- clean copper (111) surface, dicarbonyl(cyclopentadienyl)cobalt adsorbed on a full inhibitor layer of aniline (bound by aniline → C6H6N* + ½ H2; 5.4 per nm²), less one molecule per cell,, 1.48 nm² cell: r2SCAN+rVV10 d(H_mol···C_inh), shortest 2.67 Å, Co height of the precursor above the pristine layer's top heavy atom 3.1 Å, Bader charge of the adsorbate -0.01 e